## Ti(HCl)Cp(NH)Cl2 adsorbed on N/Ti-terminated TiN(100)
rev-vdW-DF2 results
remark: a bond is so stretched that an adsorbate may be little more than its pieces; some starts fell apart, so it may be short-lived
Ti–C bond distance in the adsorbate: 2.54 angstrom
Ti–H bond distance in the adsorbate: 2.04 angstrom
Cl–H bond distance in the adsorbate: 1.31 angstrom
r$_{max}$(Ti–Cl), adsorbate-internal bonds: 2.51 angstrom
Ti–N bond distance in the adsorbate: 1.84 angstrom